First-principles data

DFT-r2SCAN run on wurtzite ZnO in P63mc, F on O's site, charge +1 finished: separation between the fluorine atom and each of its 3 nearest zinc atoms = 2.17 Å, k_stretch(F–Zn) for the 3 nearest Zn atoms = 0.8 eV/Å², F–Zn distance (4th nearest Zn atom) = 2.19 Å, k_stretch(F–Zn) for the 4th nearest Zn = 0.5 eV/Å²